A neutral C vacancy (V_C) (site 1 of 2) in NaC₂O₂ (P2₁/c) (40-atom supercell, referenced to the pure elements) was studied in MACE-MPA-0 (machine-learned potential), where its energy of formation equals 0.89 eV.
Within DFT (r2SCAN), a neutral Cu vacancy (V_Cu) (site 2 of 2) in Cu₄Pd₅W (P4/mmm) (40-atom supercell, referenced to the pure elements) is found to have an energy of formation of 1.31 eV.
A neutral Hf vacancy (V_Hf) (site 1 of 2) in SnHf₂S₄Se₂ (Cm) (27-atom supercell, referenced to the pure elements) was studied in r²SCAN+rVV10 (remark: doubtful: it includes the strain energy of another functional's geometry), where its energy of formation equals 8.20 eV.
A neutral Ni-on-Nb antisite defect (Ni_Nb) (14-fold site) in Ni₂Nb₃ (I4/mmm) (Nb-rich limit, 25-atom supercell) was studied in hybrid DFT (HSE06) (remark: doubtful: it includes the strain energy of another functional's geometry), where its energy of formation equals 0.73 eV.
A neutral Al-on-Ta antisite in TaIrAl (P-62m) (27-atom cell, from the pure elements) was studied in LAK (remark: doubtful: it includes the strain energy of another functional's geometry), where its energy of formation equals -0.16 eV.
A neutral Ba vacancy (V_Ba) in CuBaN (P4₂/mmc) (24-atom supercell, referenced to the pure elements) was studied in PET-OMAD-S+D3(BJ) (machine-learned potential), where its energy of formation equals 3.97 eV.
Within r²SCAN+rVV10, a neutral Ge vacancy in La2Mn2CGe2 (C2/m) (28-atom cell, from the pure elements) (remark: doubtful: it includes the strain energy of another functional's geometry) is found to have an energy of formation of -0.30 eV.
A neutral Ta vacancy (V_Ta) (next to 1 Al and 13 Ta) in AlTa₈ (I4/mmm) (Al-rich limit, 27-atom supercell) was studied in DFT (r2SCAN), where its energy of formation equals 2.99 eV.
A neutral Ge-on-Mg antisite defect (Ge_Mg) in Y₂MgGeO₆ (R-3) (40-atom supercell, referenced to the pure elements) was studied in DFT (r2SCAN), where its energy of formation equals 5.99 eV.
Within optB88-vdW, a neutral Nb-on-Mo antisite defect (Nb_Mo) (site 4 of 4) in Mo₁₅Nb (Pm-3m) (Nb-rich limit, 32-atom supercell) (remark: doubtful: it includes the strain energy of another functional's geometry) is found to have an energy of formation of -0.29 eV.
Within hybrid DFT (HSE06), a neutral Cu-on-Ti antisite defect (Cu_Ti) in Cu₂TiGe (P4/mmm) (32-atom supercell, referenced to the pure elements) (remark: doubtful: it includes the strain energy of another functional's geometry) is found to have an energy of formation of 1.74 eV.
Within DFT (PBEsol), a neutral Y vacancy (V_Y) (next to 10 Al, 2 Au, 3 Pd and 2 Y) in Al₄AuPdY₂ (Amm2) (32-atom supercell, referenced to the pure elements) is found to have an energy of formation of 3.27 eV.
A neutral O vacancy (V_O) (next to 2 Ta) in Ta₂ZrK₃O₉ (P-3m1) (30-atom supercell, referenced to the pure elements) was studied in MACE-MPA-0 (machine-learned potential), where its energy of formation equals 1.07 eV.
Within N12, a neutral Au vacancy (V_Au) (next to 4 Au, 6 Mn and 2 Pd) in Au₃PdMn₂ (Cmmm) (36-atom supercell, referenced to the pure elements) (remark: doubtful: it includes the strain energy of another functional's geometry) is found to have an energy of formation of 1.84 eV.
Within DFT (PBEsol), a neutral Mg vacancy (V_Mg) in ordered Mg₀.₂₅Cd₀.₇₅Se (P3m1) (32-atom supercell, referenced to the pure elements) (remark: doubtful) is found to have an energy of formation of 4.86 eV.
Neutral interstitial Cu (Cuᵢ) in In₂CuAu₈ (Immm) (33-atom supercell, referenced to the pure elements) was studied in DFT (PBEsol), where its energy of formation equals 0.17 eV.